DFT results

| Crystal | Symmetry | Theory | Remark | Energy of formation [eV per atom] | expt. |
|---|---|---|---|---|---|
| Au₂YMg | Fm-3m | SCAN | - | -1.0 | - |
| CuBa₂S₃ | Immm | MS-B86bl | - | -1.4 | - |
| Ba₃O₂S | P-3m1 | HSE06 | - | -2.4 | - |
| manganese monosilicide | Pm-3m | GGA-PBEsol | - | -0.5 | MnSi (P213): formation enthalpy = -60 kJ/mol |
| Pt6Al2B | Fm-3m | WC | doubtful: it includes the strain energy of another functional's geometry | -0.6 | - |
| InCa₃O | Pm-3m | GGA-PBEsol | - | -1.5 | - |
| Co₂AuLa | R3m | SevenNet-0 (machine-learned potential) | - | -0.1 | - |
| WBi₆O₁₂ | R-3 | r2SCAN+D3(BJ) | - | -1.6 | - |